First-principles data

We ran HSE06+SOC on holes in beta-BaZn2As2 [I4/mmm] and found that its highest power factor over relaxation time (300 K) is 5.2 ×10¹⁰ W/(m K² s), its highest power factor over relaxation time (600 K) is 24 ×10¹⁰ W/(m K² s) and its highest power factor over relaxation time (900 K) is 51 ×10¹⁰ W/(m K² s).

When baddeleyite-type NbON [P21/c] (at 600 K) is calculated with DFT (r2SCAN), the median free path (heat carriers) is 19 nm, the median speed (heat carriers) is 4.1 km/s and the median lifetime (heat carriers) is 4.2 ps.

We ran DFT (r2SCAN) on Ca3Ga5 [Cmcm, No. 63] and found that its resistivity at 300 K (a) is 18 μΩ cm, its resistivity at 300 K (b) is 70 μΩ cm and its resistivity at 300 K (c) is 47 μΩ cm.

When GeF3 [R-3] is calculated with DFT (r2SCAN), the highest polar longitudinal frequency is 654 cm-1.

When Ba3NBr3 [C2/m, No. 12] is calculated with r2SCAN+rVV10 (remark: has imaginary modes; without LO-TO splitting), the top optical phonon is 455 cm-1.

We ran hybrid DFT (HSE06) on Cu3NbO4 [I-42m, No. 121] and found that its electronic permittivity is 5.45, its refractive index is 2.34, its birefringence is 0.018, its reflectance below the gap is 0.160 and its electronic polarisability is 14.1 Å³ per formula unit.

We ran DFT (r2SCAN) on MgSeO4 [Cmcm, No. 63] (at 300 kelvin) and found that its frequency below which heat is carried (50%) is 90 cm-1 and its frequency below which heat is carried (90%) is 219 cm-1.

When AgAuAl2O4 [P-6m2, No. 187] is calculated with DFT (r2SCAN) (remark: signs depend on the cell's orientation), the piezoelectric stress coefficient (e22) is -0.04 C/m².

We ran r2SCAN+rVV10 on Ba2PtSe [R-3m] (at 600 K) and found that its median free path (heat carriers) is 10 nm, its median speed (heat carriers) is 1.4 km/s and its median lifetime (heat carriers) is 7.1 ps.

We ran DFT (r2SCAN) on Na2PtH4 [I4/mmm] and found that its thermal pressure at 300 K (a) is 2.6 MPa/K, its thermal pressure at 300 K (b) is 2.6 MPa/K and its thermal pressure at 300 K (c) is 3.1 MPa/K.

When Cs2LiCo(CN)6 [Fm-3m, No. 225] is calculated with DFT (r2SCAN) (remark: has imaginary modes; without LO-TO splitting), the top optical phonon is 2223 cm-1.

When Ba2LaZn2TaO8 [P4/mmm, No. 123] is calculated with r2SCAN+SOC (remark: The undoped crystal's own electrons and holes change the coefficient by 10 μV/K or more up to 10¹⁸ per cm³ at 300 K, up to 10¹⁹ at 600 K and up to 10²⁰ at 900 K, and the second set's often at heavier doping and lower temperature too. Those values, of which some even have their sign reversed, hang on the gap, and on giving electrons and holes the same relaxation time. r2SCAN usually makes a gap too narrow. HSE06 gives these bands a gap of 1.27 eV), the undoped Seebeck coefficient (300 K) is -136 μV/K, the undoped Seebeck coefficient (600 K) is -67 μV/K and the undoped Seebeck coefficient (900 K) is -42 μV/K.